| Crystal | Space group | System | Theory | Result |
|---|---|---|---|---|
| Cr-Pt-Pd-Ni compound Cr5PtPdNi3 | Amm2 | - | PBEsol+DMFT | long-time d-shell moment in the paramagnet (maximum over sites) 2.083 Bohr magnetons; largest instantaneous d-shell magnetic moment 2.845 Bohr magnetons |
| MoAu5 | P-62m | -1% biaxial strain in the (0001) plane | r2SCAN meta-GGA | lattice parameter a 4.899 Å; unit-cell edge length c 4.917 Å; volumetric mass density 17.56 g/cm^3; avg. NN distance r_NN 2.786 Å; minimum first-shell distance around Au 2.744 Å; maximum distance from Au to its first-shell neighbors 2.965 Å |